First-principles data

Hf2TaS3Se3 (R3) / r²SCAN-L / calculated Eg 0.00 eV
Al6PAs5 (C2) / HSE06 / calculated Eg 2.02 eV
PtSn2Nb2S10 (Cm), nanosheet, 1-layer-thick film / HISS / calculated Eg 0.41 eV
LuTi2Ir2 (Fmmm) / PBEsol+DMFT / calculated Eg 0.00 eV
Cu7Zn2, thin (10-10)-oriented layer, ~12 Å thick / HSE06 / calculated Eg 0.00 eV
Sc3RuGa2Al3 (P-62m), (10-10) slab, thickness t = 17.2 Å / HSE06 / calculated Eg 0.00 eV
Fe5Sn (C2/m) / HSE12s / calculated Eg 0.00 eV
Zn4SiGe3O12 (R3) / HSE06 / calculated Eg 4.14 eV
MgTaRuIr (F-43m), (110) slab, thickness t = 11.0 Å / HLE16 / calculated Eg 0.00 eV
Ir3Zn7 (C2/m), (110) slab, thickness t = 14.7 Å / HSE06 / calculated Eg 0.00 eV
Ti4Nb3 (I4/mmm), (110) slab, thickness t = 9.2 Å / r2SCAN / calculated Eg 0.00 eV
MgSiPAs, thin (010)-oriented layer, t_film ≈ 8 Å, surface ∥ parent {110}_tet, Bi replacing the outermost As / LDA / calculated Eg 0.75 eV
ordered NbSe1.75S0.25 (P3m1) / HSE06+D3(BJ) / calculated Eg 0.00 eV
Ta8Au (I4/mmm) / HISS / calculated Eg 0.00 eV
BaCuSe2 (P4/nmm) / r²SCAN+SOC / calculated Eg 0.00 eV
Fr2RbLuF6 (Fm-3m) / HISS / calculated Eg 8.62 eV